Ni4CuCo3 in No. 8 (+1.5% (001) biaxial strain) was studied in EAM (force field), where its strain energy equals 4.876 meV/atom and its average of the two in-plane principal stresses (tension taken as positive) equals 4.536 GPa. HfZnCuLiS4 in No. 16 (+2% [010] uniaxial strain) was studied in PET-MAD-S 1.6 (machine-learned potential), where its strain energy equals 0.901 meV/atom and its uniaxial stress σ (positive in tension) equals 0.718 GPa. Within HSE06+D3(BJ), Pt3SSe5 in No. 157 (+0.5% [11-20] uniaxial strain) (remark: doubtful: it relaxed to a cell whose proportions differ from the given one's by over 8%) is found to have a strain energy of 0.243 meV/atom and a uniaxial stress σ (positive in tension) of 0.727 GPa. BaAl2O4 in P6322 (-2.4% biaxial strain in the (0001) plane) was studied in optPBE-vdW, where its strain energy equals 10.89 meV/atom and its average of the two in-plane principal stresses (tension taken as positive) equals -4.676 GPa. Within PET-MAD-S 1.6 (machine-learned potential), TaTi3C3 in No. 63 (+0.8% (010) biaxial strain) is found to have a strain energy of 1.811 meV/atom and an average of the two in-plane principal stresses (tension taken as positive) of 3.131 GPa. Within PET-OMat-S+D3(BJ) (machine-learned potential), cinnabar-type HgSe in No. 154 ([11-20]–[1-100] shear strain: +3.6%) is found to have a strain energy of 1.623 meV/atom and a shear stress τ of 0.569 GPa. Within PET-OMAD-S (machine-learned potential), Al2TaTi3C2 in No. 156 (-0.75% (10-10) biaxial strain) is found to have a strain energy of 1.504 meV/atom and an average of the two in-plane principal stresses (tension taken as positive) of -2.418 GPa. CIF3 in No. 36 (+1.5% (010) biaxial strain) was studied in r2SCAN+D3(BJ), where its strain energy equals -0.432 meV/atom and its average of the two in-plane principal stresses (tension taken as positive) equals 0.211 GPa.